| crystal | system | method | remark | result |
|---|---|---|---|---|
| the gas-phase reaction Hf(OiPr)4 → HfH(OiPr)3 + Me2CO | - | transition-state theory on ωB97M-V//PBE0-D3(BJ) | not checked against measurements; the saddle lies below the separated products | log10 of the first-order rate coefficient at the high-pressure limit, in s⁻¹, at 200 °C -7.3; log10 of the first-order rate coefficient at the high-pressure limit, in s⁻¹, at 300 °C -3.8; log10 of the first-order rate coefficient at the high-pressure limit, in s⁻¹, at 400 °C -1.3 |
| Si(001)-(2×1) with all other surface sites capped by H | reaction SiH2Cl* + H* → SiH2* + HCl(g) (elimination from an adsorbed fragment; the group's Cl leaves with the other site's H, and its Si atom bonds to that site) at the two atoms of one dimer (Si-SiH2Cl and Si-H), 2.36 nm² cell | ωB97M-V//r2SCAN+rVV10 | not checked against measurements | activation energy from the start of the reaction path 2.97 eV; energy barrier of the reverse surface reaction, from adsorbed products 0.85 eV |
| NH₂NH* fragmentation step giving NH₂* + NH* on an Mo(111) slab | - | optB88-vdW//rev-vdW-DF2 | not checked against measurements | reaction energy with each species adsorbed separately -1.98 eV |
| electron-attachment-induced cleavage of vapor-phase TiFCl into neutral TiCl and the atomic fluorine anion | - | PBE0-D3(BJ)//ωB97X-D3(BJ) | not checked against measurements | thermochemical threshold at 0 K 3.02 eV |
| a-Si₃N₄ surface model with 4.3 NH₂ sites and 4.3 NH sites per nm² | etch step (*N)SiF3 + HF(g) + HF(g) → *NH + HF(g) + SiF4(g) (HF breaking the last Si-N back bond, with a second HF as the proton's relay; once the site has reacted with 2 HF; the site also has a dative bond to *NH2), at the Si that starts bonded to F at 1.61, F at 1.61, F at 1.63, N at 1.73 and N at 2.15 Å, whose 1.73 Å bond breaks, 1.16 nm² cell | r2SCAN+rVV10 | one patch of a glass that a learned potential made; one site of one small amorphous model; the surface is metastable, as it has a lower form | highest occupied orbital energy of the initial slab on the absolute vacuum scale -4.94 eV; slab LUMO energy vs. vacuum before the reaction step -0.98 eV |
| amorphous HfO₂ surface bearing 6.7 OH groups per nm² | reaction RuCpEt(CO)2 → Ru(C5H5)(CO)2* + Et* (RuCpEt(CO)2 = dicarbonyl(cyclopentadienyl)(ethyl)ruthenium), 1.19 nm² cell | r2SCAN+rVV10 | a structure isn't fully relaxed; one patch of a glass that a learned potential made; the saddle may be that of another motion | Bader charge of the reacting Hf atom at the transition state 2.67 e; Bader charge of the reacting O atom at the transition state -1.28 e; Bader charge of the reacting Ru atom at the transition state 0.89 e; Bader charge of the reacting C atom at the transition state -0.31 e |
| amorphous InGaZnO₄ with a low mass density of 5.24 g cm⁻³ | O atom (neighbours Ga at 1.89 Å (which has 4 O), Ga at 2.00 Å (3 O), In at 2.16 Å (5 O); 2.86 Å from the defect) at an O vacancy (charge 0; the missing O was bonded to 1 Ga and 2 Zn; nearest metals Ga at 1.4 Å, Zn at 1.6 Å, Zn at 2.4 Å, Zn at 3.2 Å and In at 3.5 Å), 1 eV broadening, energy scale calibrated to ZnO's measured peak | r2SCAN with a full core hole | not checked against measurements; a learned potential made the glass | σ_peak (O K-edge absorption, 1st of 3 peaks) 1.11 Mb; peak absorption cross section at the oxygen K edge (2nd peak out of 3) 0.78 Mb; peak absorption cross section σ_peak at the oxygen K edge (3rd peak out of 3) 0.71 Mb |
| HfO2/SiO2 on Si(001) (model 2) | Hf atom (bonded to 6 O at 1.99 to 2.15 Å; 4.2 Å into the amorphous HfO2 from the SiO2/HfO2 interface nearest the channel's upper face) in a stack | r2SCAN ΔSCF on HSE06 geometries | atoms' shifts narrowly missed their lab check; one small model of the interface; a final state kept from drawing electrons into an empty level; the frozen core made Hf's shifts 21% too large in test molecules | Hf 4f core-electron binding energy shift (ΔCEBE), with the a-HfO₂ interior average set to zero -0.25 eV |
| (111)-oriented germanium in which every top surface atom carries one H atom | etch step (*Ge)SiI3 + I2(g) → *GeI + SiI4(g) (I2 breaking the last Si-Ge back bond), 1.25 nm² cell | r2SCAN+rVV10 | its k-points omit Γ, so the gap may be too wide | calculated initial thin-slab band gap including surface states 1.49 eV; calculated electronic gap of the thin product slab (surface states included, no gas-phase products present) 1.49 eV |
| adsorbed H₂O on hydroxylated alpha-Al₂O₃(0001), 15.3 bridging OH/nm² | coverage 0.73 per nm², intact | ωB97M-V//r2SCAN+rVV10 | not checked against measurements | adsorbate binding energy Eb (more negative = stronger binding) -0.62 eV |
| outward diffusion of N at the ferromagnetic Co(0001) surface | 2.1 N atoms/nm², from its most stable site 2.15 to 4.3 Å deep to that up to 2.15 Å deep | rev-vdW-DF2 | - | overall electronic energy barrier (w/o ZPVE) 1.49 eV; change in the energy barrier on including zero-point energy -0.01 eV; pre-exponential factor at 300 °C 7.4e+12 s⁻¹ |
| amorphous SiO₂ with 4.1 OH groups per square nanometer | reaction O-H* + O-AlCl2* → (O)2AlCl* + HCl (later ligand exchange; following O-H* + AlCl3 → O-AlCl2* + HCl; the grafted Al is bonded to one O and one OH of the surface), 1.45 nm² cell | HSE06-D3(BJ)//r2SCAN+rVV10 | r2SCAN+rVV10 missed its lab check on barriers; one patch of a glass that a learned potential made | barrier height 1.37 eV |
| SiGe (F-43m) with Bi replacing 1.56% of the Si atoms (3.7×10²⁰ cm⁻³) | ordered alloy, periodic array of neutral dopants, at the undoped r2SCAN lattice, no spin-orbit coupling | LAK on r2SCAN geometries | not checked against measurements | free-electron density normalized to the dopant density (n/N_dop) 1 |
| amorphous WO₃ surface (4.1 OH nm⁻²) representing the native oxide on W compared with the amorphous HfO₂ surface (6.7 OH nm⁻²) | initial uptake of tetrakis(dimethylamido)hafnium after the inhibitor trimethoxy(propyl)silane (100 Pa; a layer with a one-molecule gap in each cell wherever it stays), precursor at 10 Pa | transition-state theory on HSE06-D3(BJ)//r2SCAN+rVV10 (no better than guessing on published processes) | r2SCAN+rVV10 missed its lab check on sticking probabilities; first steps on ideal surfaces, not a film's selectivity; one patch of a glass that a learned potential made; the limits are for a further step that takes 1 s or no time; this approach missed its lab check on selectivity; uptake on oxidised W is rough | lower bound on log₁₀(r_W,ox/r_HfO₂) for oxidized W at 150 °C 4.7; upper limit of log10 of the uptake rate on oxidised W over that on HfO₂ at 150 °C 11.3 |
| TiO₂ (rutile phase, 8-f.u. supercell, 1 Ti replaced with Si) | (001) film at +2% biaxial strain, space group C2 | LDA | not checked against measurements | calculated band gap 1.87 eV |
| decomposition of adsorbed CCCC to adsorbed CCC and adsorbed atomic carbon on the Ir(111) surface | - | harmonic transition-state theory on RPBE//rev-vdW-DF2 | - | log10 of the forward rate constant in s⁻¹ at 200 °C 2.0; log10 of the forward rate constant in s⁻¹ at 300 °C 3.9; log10 of the forward rate constant in s⁻¹ at 400 °C 5.3; log10(k_rev/s⁻¹) at 300 °C, per site at unit coverages 0.3 |
| CH₃CH₂CH₂CH₃* → CH₃CH₂CH₂CH₂* + H* on the Si-terminated tetragonal WSi₂(112) surface | - | harmonic transition-state theory on RPBE//rev-vdW-DF2 | - | log10(k_rev/s⁻¹) at 300 °C, per site at unit coverages -6.0; log10 of the probability of reaction per surface impingement from the gas at 300 °C -18.4 |
| 4H-SiC(0001), with one H on each top Si atom, after adsorbing 2.0 HCl per nm² | 0.98 nm² cell | r2SCAN+rVV10 | a rebuilt layer, which a real surface needn't reach; on the hexagonally stacked one of this polytype's two terraces | number of broken back bonds per cell 3 |
| amorphous InZnO_x (In/Zn = 2/1) | O atom (bonded to 2 In and 1 Zn; 3.17 Å from the defect) at interstitial H (charge -1; as H on metal; nearest metals Zn at 1.7 Å, In at 2.0 Å, Zn at 2.7 Å, In at 2.8 Å and In at 3.2 Å) | LAK on r2SCAN geometries | such values missed their lab check; a learned potential made the glass; usually not the lowest form at this charge | ¹⁷O quadrupolar coupling constant C_Q 2.47 MHz |
| gaseous GaCl3(OH2) | name: aquatrichlorogallium | B2GP-PLYP-D3(BJ)//ωB97X-D3(BJ) | not checked against measurements | ionization energy without geometry relaxation 11.20 eV; adiabatic ionization energy 10.43 eV; electron affinity (vertical) 0.17 eV; AEA (anion consists of loosely bound fragments) 1.46 eV; VDE (fragmented anion, loosely held together) 3.57 eV |
| CH3C(CH)NH2 adsorbed on Rh(111) | - | rev-vdW-DF2 | - | nearest-neighbour C_ads–Rh_surf distance 2.01 Å; nearest-neighbour N_ads–Rh_surf distance 2.12 Å; longest C-C bond length in the adsorbate 1.51 Å; adsorbate C–N bond length 1.47 Å |
| La,Ce-codoped m-Hf₀.₅Zr₀.₅O₂ (P21/c), 12.5% La and 6.25% Ce per cation site, compensating V_O on 3.12% of O sites | stress-free, one quasi-random Hf13Zr13La4Ce2O62 cell | r²SCAN | - | mean static dielectric constant at fixed strain 21.3; lowest principal static dielectric constant at constant strain 18.5; intermediate principal component of the static permittivity tensor (clamped) 21.8; largest principal static dielectric constant at fixed strain 23.6 |
| the reaction CCHCHCC* → CCHCHC* + C* on Ru(10-11) | - | harmonic transition-state theory on RPBE//rev-vdW-DF2 | - | log10 of the forward rate constant in s⁻¹ at 200 °C 3.6; log10 of the forward rate constant in s⁻¹ at 300 °C 5.2; log10 of the forward rate constant in s⁻¹ at 400 °C 6.4; log10(k_rev/s⁻¹) at 300 °C, per site at unit coverages -2.8 |
| neutral Xe atom interacting with a neutral Hg atom in vacuum | lowest electronic state found, relative to the separate atoms | scalar-relativistic Hartree-Fock | not checked against measurements | two-body interaction energy at 0.4 Å separation 9134.4 eV; two-body interaction energy at 0.45 Å separation 6412.1 eV; two-body interaction energy at 0.5 Å separation 4663.6 eV; two-body interaction energy at 0.6 Å separation 2629.9 eV; two-body interaction energy at 0.7 Å separation 1537.4 eV; two-body interaction energy at 0.8 Å separation 939.1 eV |